DFT results

compound	symmetry	method	computed Eg^dir [eV]	observed
wurtzite HgTe	P63mc	HSE12	0.182	HgTe (F-43m): band gap 0.0 eV (300 K)